Computed values

CsTlHgS2 (cesium thallium mercury sulfide) (space group P2/c, No. 13) | r2SCAN+rVV10 | occupied Hg 5d band center relative to the valence band maximum: -7.01 eV | number of electrons in occupied 3p states per S atom: 4.9 | occupied S 3p band center relative to the valence band maximum: -1.89 eV
Mn2Ga2S5 (manganese gallium sulfide) (space group P-3m1, No. 164) | r2SCAN+rVV10 | occupied S 3p band center relative to the valence band maximum: -3.90 eV